- corundum (aluminum oxide), substitutional Cr impurity at the Al site, charge 0, spin 3/2, about C3 symmetry, nucleus: Cr with 6 O at 1.94 to 1.99 Å, part of the defect and with the most spin: PBEsol on HSE06 geometries (remark: not checked against measurements) nuclear quadrupole coupling e²qQ/h of ⁵³Cr -0.80 MHz
- InGaZnO4 [P2/m], Cr on Ga's site, Ga and Zn ordered in rows, charge +2, spin 1/2, about Cs symmetry, nucleus: Cr with 5 O at 1.63 to 2.15 Å, part of the defect and with the most spin: PBEsol on HSE06 geometries (remark: not checked against measurements) nuclear quadrupole coupling e²qQ/h of ⁵³Cr -26.0 MHz
- c-silicon, Cr interstitial, charge +1, spin 5/2, about Td symmetry, nucleus: Cr with 10 Si at 2.47 to 2.76 Å, part of the defect and with the most spin: hybrid DFT (HSE06) (remark: not checked against measurements) nuclear quadrupole coupling e²qQ/h of ⁵³Cr 0.00 MHz
- beta-gallium(III) oxide [No. 12], substitutional Cr impurity at the Ga site, charge +2, spin 1/2, on the Ga site with 4 O at a mean 1.84 Å, about Cs symmetry, nucleus: Cr with 4 O at 1.67 to 1.71 Å, part of the defect and with the most spin: DD-PBE0 on HSE06 geometries (remark: not checked against measurements) nuclear quadrupole coupling e²qQ/h of ⁵³Cr 15.0 MHz
- quartz (silica) [No. 154], substitutional Cr impurity at the Si site, charge 0, spin 1, about C2 symmetry, nucleus: Cr with 4 O at 1.74 Å, part of the defect and with the most spin: hybrid DFT (HSE06) (remark: not checked against measurements) nuclear quadrupole coupling e²qQ/h of ⁵³Cr 2.39 MHz, asymmetry parameter of the electric-field-gradient (EFG) tensor 0.51
- beta-Si3N4 [P63/m], Cr on Si's site, charge +1, spin 1/2, about Cs symmetry, nucleus: Cr with 4 N at 1.77 to 1.79 Å, part of the defect and with the most spin: r2SCAN on HSE06 geometries (remark: not checked against measurements) nuclear quadrupole coupling e²qQ/h of ⁵³Cr 17.2 MHz
- monoclinic HfO2 [P21/c], Cr on Hf's site, charge 0, spin 1, about C1 symmetry, nucleus: Cr with 6 O at 1.80 to 2.28 Å, part of the defect and with the most spin: PBEsol on HSE06 geometries (remark: not checked against measurements) nuclear quadrupole coupling e²qQ/h of ⁵³Cr 19.7 MHz